Ba₃C (space group P3̄1m), neutral H at an interstitial site (Hᵢ), 24-site supercell | DFT (PBE) | mean density of states in a window of roughly ±0.4 eV centred on E_F: 0.871 states/eV per atom
Pd₃Pt₂, slab model of the (100) surface, parent-cubic {211} orientation, thickness of about 8 Å, with replacement of the outermost palladium by ruthenium | WC | mean density of states in a window of roughly ±0.2 eV centred on E_F: 1.583 states/eV per atom | spin polarization around the Fermi energy: -9.36 % | largest local spin magnetic moment μ_spin: 1.050 μB
Pb₄Se₃SnTe₂ (space group R3m), (112̄0) face, 8.9 Å thick film | PBE+rVV10L | E_vac − E_CBM: 3.81 eV
As₃Be₂PSi₂ (space group Pm) | DFT (PBEsol) | lattice constant a: 6.411 Å | unit-cell parameter b: 3.725 Å | c lattice constant: 6.454 Å
orthorhombic Sb₂Se₃, atomically thin sheet, layer count 1 | vdW-DF-cx (remark: doubtful: it includes the strain energy of another functional's geometry) | formation energy from the elements: -0.13 eV atom⁻¹
Cu₂O (space group Cmme), N incorporated on the O sublattice (N_O), +2.4% biaxial strain in the (110) plane, 1/8 doping | DFT (PBE) | lattice constant a: 5.797 Å | unit-cell parameter b: 6.239 Å | c lattice constant: 4.412 Å | doped-site bond distance d_avg, averaged over the 4 nearest neighbours: 1.823 Å | change in average atomic volume: -0.680 %
ScTe₁₀V (space group Amm2), atomically thin sheet, layer count 1 | DFT-LDA | total magnetic moment per atom: 0.05 μ_B/atom
TaRu3 (space group Pm-3m), (111) surface, 6.7 Å film | DFT (r2SCAN) | WF: 4.76 eV
Al₃Co₆Ni₂Ta (space group Pmm2) | DFT (PBEsol) | mean density of states in a window of roughly ±0.4 eV centred on E_F: 0.822 states/eV per atom | spin polarization around the Fermi energy: -25.65 % | largest local spin magnetic moment μ_spin: 1.405 μB
CdBiO2Br (space group P21/m) | DFT (PBEsol) | formation energy from the elements: -1.20 eV atom⁻¹
HfNi₄W (space group C2/m), (100) face, 15.6 Å thick film | DFT (PBEsol) | WF: 4.98 eV
α-MgH2 (space group P42/mnm), (100) surface, 11.3 Å film | HSE06@PBE | E_vac − E_VBM: 6.83 eV
LaLi₄Rb (space group P6/mmm), (112̄0) face, 7.8 Å thick film | DFT (PBE) (remark: doubtful: it includes the strain energy of another functional's geometry) | specific surface energy: 0.28 J m-2
epsilon-Lu₂S₃ | DFT (PBEsol) | atomic volume: 23.1 A^3/atom
Al₂Ga (space group Immm), (001) face, 17.4 Å thick film | DFT (r2SCAN) (remark: doubtful: it includes the strain energy of another functional's geometry) | specific surface energy: 1.05 J m-2
Ba₂Hf₂O₉SrTi (space group Cmmm) | PBEsol+U | conduction-band effective mass: 0.67 m0
C₂HfNb, slab model of the (112̄0) surface, parent-cubic {110} orientation, thickness of about 8 Å, with replacement of the outermost niobium by vanadium | DFT (PBEsol) | calculated band gap E_g: 0.00 eV
Mo₃S₂Se₃Te₃W (space group Pm) | DFT-LDA (remark: doubtful: it includes the strain energy of another functional's geometry) | ΔH_mix relative to WMo₃S₅Se₃ (Pm) and WMo₃Te₅Se₃ (Pm): 15.30 meV per atom
AlGaIn₁₀Te₁₂, atomically thin sheet | rSCAN (remark: doubtful) | E_vac − E_VBM: 5.62 eV
As₂GaIn₂Sb (space group P3m1) | DFT (PBE) | mean density of states in a window of roughly ±0.4 eV centred on E_F: 0.095 states/eV per atom
In (space group R3̄m), (112̄0) face, 9.0 Å thick film | PET-MAD-S 1.6 (machine-learned potential) | specific surface energy: 0.38 J m-2 [experiment: In (I4/mmm): mean surface energy = 0.6 J/m²]
Mg2ScTa (space group Pmm2), Nb substituting for Ta, 12.5% Nb | DFT (PBEsol) | lattice constant a: 2.896 Å | unit-cell parameter b: 5.273 Å | c lattice constant: 5.272 Å | doped-site bond distance d_avg, averaged over the 12 nearest neighbours: 3.053 Å | change in average atomic volume: 0.040 %
BiSbTe₃ (space group R3m) | PBE+D3 (remark: doubtful: it includes the strain energy of another functional's geometry) | formation energy from the elements: -0.18 eV atom⁻¹
Cs2SnBr2I4 (space group Imm2), (110) surface, 20.6 Å film | RPBE (remark: doubtful: it includes the strain energy of another functional's geometry) | specific surface energy: 0.02 J m-2